Relaxed structures from a DFT study of the aqueous cleavage of the Si-O bond of Si(OH)2F-OSi(OH)3 (a cluster model of SiO2) by two HF; 3 further explicit waters, its parts already together

They can include metastable forms and fragments. Learned potentials proposed many of the starting structures.

An intermediate (3 F, 13 H, 9 O and 2 Si atoms, singlet), relaxed in B3LYP-D4 in a continuum of water:
27
pbc="F F F"
O 1.253 1.489 -0.19
Si 1.201 0.302 0.945
O 2.073 -0.95 0.339
O 1.921 0.717 2.351
O -0.366 -0.096 1.103
Si -1.777 0.805 1.933
O -2.066 -0.543 2.862
O -2.492 1.108 0.475
F -2.996 1.63 2.748
F -0.662 1.902 2.461
F -1.108 -2.091 -0.035
O -0.872 1.151 -1.88
O 2.031 -1.605 -2.325
O -0.474 -1.299 -2.452
H 2.099 1.901 -0.423
H 2.274 -1.713 0.904
H 1.434 1.331 2.924
H -1.446 -1.273 2.727
H 0.564 -1.421 -2.467
H -1.957 0.976 -0.332
H -0.055 1.454 -1.418
H -0.787 -1.251 0.461
H -1.071 1.807 -2.566
H 2.179 -1.36 -1.38
H 2.529 -0.955 -2.847
H -0.647 -0.292 -2.314
H -0.78 -1.723 -1.604

An intermediate (3 F, 13 H, 9 O and 2 Si atoms, singlet), relaxed in B3LYP-D4 in a continuum of water:
27
pbc="F F F"
O 0.809 2.851 -1.357
Si 0.909 1.468 -0.513
O 2.168 0.676 -1.144
O 1.014 1.703 1.108
O -0.456 0.522 -0.678
Si -2.319 0.906 -0.313
O -2.213 -0.339 0.782
O -2.662 0.659 -1.902
F -3.894 1.29 0.062
F -1.771 2.373 0.141
F 1.463 -2.251 2.103
O 2.379 -1.916 -0.407
O -0.084 -1.804 -1.523
O -0.058 -0.445 2.472
H 0.154 3.516 -1.096
H 2.351 -0.256 -0.856
H 1.742 2.231 1.471
H -3.043 -0.536 1.244
H 0.389 0.372 2.15
H -1.921 0.464 -2.493
H 2.165 -2.087 0.54
H -0.309 -0.468 -1.023
H 3.142 -2.473 -0.626
H 0.818 -2.041 -1.189
H -0.694 -2.431 -1.103
H -0.862 -0.513 1.898
H 0.784 -1.47 2.256

The products' complex (3 F, 13 H, 9 O and 2 Si atoms, singlet), relaxed in B3LYP-D4 in a continuum of water:
27
pbc="F F F"
O 0.729 2.221 -1.651
Si 1.808 1.162 -1.037
O 2.051 1.301 0.576
O 3.222 1.598 -1.75
O 1.3 -0.34 -1.421
Si -2.568 0.184 -0.901
O -1.792 1.203 -1.946
O -1.851 1.205 0.482
F -1.887 -1.079 -0.14
F -4.041 0.606 -0.38
F -3.172 -0.801 -2.1
O 1.965 -2.428 0.121
O -0.197 -2.307 1.852
O -0.04 0.374 2.079
H -0.198 1.903 -1.752
H 1.342 0.969 1.176
H 4.046 1.246 -1.382
H -1.938 1.019 -2.887
H 1.577 -1.106 -0.849
H -0.072 -0.618 2.123
H -1.006 -2.387 1.319
H 1.247 -2.454 0.794
H 2.777 -2.263 0.624
H -0.307 -2.918 2.597
H -1.714 2.155 0.336
H -0.153 0.697 2.986
H -1.128 0.859 1.129

An intermediate (3 F, 13 H, 9 O and 2 Si atoms, singlet), relaxed in B3LYP-D4 in a continuum of water:
27
pbc="F F F"
O -0.087 3.419 -0.82
Si -0.204 1.795 -0.936
O 0.979 1.383 -1.967
O -1.708 1.35 -1.47
O -0.033 0.999 0.456
Si -0.635 0.566 1.918
O 0.206 0.866 3.3
O 0.356 -1.094 1.746
F -1.937 -0.413 1.927
F -0.492 -2.336 -0.463
F -1.582 1.926 2.11
O 1.73 -1.187 -1.602
O -2.403 -1.234 -1.294
O 2.793 -0.691 0.895
H -0.765 3.904 -0.326
H 1.29 0.442 -1.929
H -2.055 1.754 -2.281
H 0.843 0.199 3.592
H 0.003 -1.65 1.008
H 1.331 -0.954 1.504
H 2.599 -0.899 -0.05
H 2.123 -1.706 -2.32
H 0.939 -1.689 -1.304
H -1.395 -1.824 -0.84
H -2.204 -0.258 -1.361
H -3.141 -1.32 -0.669
H 3.449 -1.348 1.175
